Calculated properties

| crystal | space group | case | theory | result |
|---|---|---|---|---|
| Al3YN4 | Cm | Br_N defect, alloy with ordered site occupancy, 2a crystallographic site with 4 adjacent aluminum atoms, 2.02 Å away on average | DD-RSH-CAM | shortest Br–Al bond length, q = +2 2.51 Å; Br off-site displacement, q = +2 0.09 Å; shortest Br–Al bond length, q = +1 2.62 Å; Br off-site displacement, q = +1 0.08 Å; shortest Br–Al bond length, q = 0 2.63 Å; Br off-site displacement, q = 0 0.09 Å |
| cubic ordered In<sub>0.25</sub>Al<sub>0.75</sub>As | P-43m, #215 | bromine-for-arsenic substitution, ordered alloy | HSE06 | shortest Br–Al bond length, q = +2 2.74 Å; Br off-site displacement, q = +2 0.03 Å; shortest Br–Al bond length, q = 0 2.47 Å; Br off-site displacement, q = 0 0.98 Å |
| tetragonal ordered AlSb<sub>0.5</sub>As<sub>0.5</sub> | P-4m2, #115 | bromine-for-arsenic substitution, ordered alloy | DD-RSH-CAM | shortest Br–Al bond length, q = +2 2.77 Å; Br off-site displacement, q = +2 0.02 Å |